crystal; space group; case; functional; remark; result
ferroelectric lithium niobate; R3c; Si substituting for O; HSE06; a further charge may be stable; highest stable charge 6 e
c-indium oxide; -; C substituting for O, charge +4; r2SCAN; "such values missed their lab check; metastable, as the same atoms form a lower defect"; "initial-state O 1s binding-energy shift from the perfect crystal (one atom 1.8 Å from the defect's centre) 3.82 eV; initial-state O 1s binding-energy shift from the perfect crystal (one atom 2.3 Å from the defect's centre) 3.59 eV; initial-state O 1s binding-energy shift from the perfect crystal (one atom 2.6 Å from the defect's centre, the lower in value of 2 sorts there) 1.71 eV; initial-state O 1s binding-energy shift from the perfect crystal (one atom 2.6 Å from the defect's centre, the higher in value of 2 sorts there) 2.11 eV; initial-state O 1s binding-energy shift from the perfect crystal (one atom 3.0 Å from the defect's centre, the lower in value of 2 sorts there) 1.25 eV; initial-state O 1s binding-energy shift from the perfect crystal (one atom 3.0 Å from the defect's centre, the higher in value of 2 sorts there) 1.49 eV"
individual Ir adatom on a one-atom-thick Cu overlayer lattice-matched to its Ir(111) substrate; -; -; transition-state theory on r2SCAN+rVV10; "not checked against measurements; the added element's arrangement is assumed; only a scale, as the barrier is under 3 kT"; rate per path of hopping in the easiest direction (400 °C) 1.8e+11 s⁻¹
4L MoSe2 in the AbA/CaC/AbA/BcB stacking sequence; -; sites lettered from the bottom, anions in capitals; rev-vdW-DF2 with spin-orbit coupling; not checked against measurements; "share of the conduction band minimum on layer 1 from the bottom 16 %; share of the conduction band minimum on layer 2 from the bottom 46 %; share of the conduction band minimum on layer 3 from the bottom 30 %; share of the conduction band minimum on layer 4 from the bottom 8 %"
gas-phase ion-pair formation e⁻ + MoCpMe → MoCp⁺ + CH3⁻ + e⁻; -; -; r2SCAN-D4//ωB97X-D3(BJ); not checked against measurements; thermochemical threshold energy at 0 K 8.88 eV
adsorbed PH3 on bare Mo(110); -; coverage 0.89 per nm², intact; r2SCAN+rVV10; at best metastable, as a reacted form is lower in r2SCAN+rVV10; "net Bader charge on the adsorbate -0.18 e; work function change on adsorption -0.26 eV"
gas-phase ion-pair dissociation e⁻ + AsH2I → AsH2⁺ + I⁻ + e⁻; -; -; CCSD(T)//ωB97X-D3(BJ); not checked against measurements; thermochemical threshold energy at 0 K 8.38 eV
adsorbate-free Co(0001); -; "N atom (bonded to 2 C and Si, and to Co of the surface; one of 2 alike) of intact adsorbed SiMe2(NMe2)2, coverage 1.19 per nm²"; r2SCAN on r2SCAN+rVV10 geometries; the hole is probably overscreened in this small cell; "Bader charge of N (with the core hole, counting its charge) -1.31 e; adsorbate's gain of Bader electrons with the core hole (which overstates the charge transfer) 0.44"
p(2×2) asymmetric-dimer reconstruction of clean Si(100); -; N atom (bonded to 2 H and N) of intact adsorbed N2H4, coverage 0.85 per nm²; r2SCAN ΔSCF on r2SCAN+rVV10 geometries; "at best metastable, as a reacted form is lower; less sure, as electrons probably drifted into a level that the hole pulls down"; core-level N 1s binding energy (from the vacuum level of the adsorbate-free surface, calibrated to one measured line) 405.42 eV
gas-phase reaction AsHF⁻ → AsH⁻ + F; -; -; ωB97M-V//ωB97X-D3(BJ); not checked against measurements; dissociation energy at 0 K 4.40 eV
pair of neutral Cr and Rb atoms in vacuum; -; lowest electronic state found, relative to the separate atoms; scalar-relativistic LDA; not checked against measurements; "interaction energy (1.2 Å apart) 50.36 eV; interaction energy (1.3 Å apart) 33.08 eV; interaction energy (1.4 Å apart) 21.82 eV; interaction energy (1.5 Å apart) 14.44 eV; interaction energy (1.6 Å apart) 9.639 eV; interaction energy (1.8 Å apart) 4.120 eV"
gaseous (tert-butylimido)tris(ethylmethylamido)tantalum (Ta(NtBu)(NEtMe)3); -; "C atom (bonded to 3 H and N; one of 3 alike), isolated molecule"; PBEsol ΔSCF on r2SCAN+rVV10 geometries; its lab check passed, but lacked some of these elements; "core-level C 1s binding energy (from the vacuum level, calibrated to one measured line) 290.83 eV; core-level C 1s binding-energy shift (relative to C bonded to 4 H in gaseous CH4) -0.01 eV"
an interstitial N2 molecule in amorphous In-Ga oxide (In:Ga = 2:1); -; at a site beside a void where it rests at charge 0 as an N2 molecule, with N bonded to no metal, and N bonded to no metal, Fermi level at the conduction band minimum, against N2 gas; DD-PBE0; "a learned potential made the glass; not checked against measurements; without dispersion; one site in one model"; formation energy (charge 0) 1.93 eV
the gas-phase reaction ZnEt2(C2H4) → ZnEt2 + C2H4; -; -; r2SCAN-D4//PBE0-D3(BJ); "not checked against measurements; a ligand is only loosely held"; bond dissociation enthalpy at 298 K 13.1 kJ/mol
gaseous Nb(OEt)3⁻; -; doublet, anion of: triethoxoniobium; ωB97X-D3(BJ); the ion is at best metastable; zero-point energy 5.686 eV
W2CoB2; Immm; axes a < b < c; r2SCAN + Boltzmann transport with electron-phonon scattering; this method missed its lab check on Hall coefficients for a constant mean free path; "ordinary weak-field Hall coefficient at 295 K (negative if electron-like) (field along a) 0.400 ×10⁻¹⁰ m³/C; ordinary weak-field Hall coefficient at 295 K (negative if electron-like) (field along b) -2.20 ×10⁻¹⁰ m³/C; ordinary weak-field Hall coefficient at 295 K (negative if electron-like) (field along c) 1.07 ×10⁻¹⁰ m³/C; ordinary weak-field Hall coefficient at 295 K (negative if electron-like) (averaged over directions) -0.242 ×10⁻¹⁰ m³/C; phonon-limited Hall mobility at 295 K (from the means over directions) 1.4 cm²/(V s)"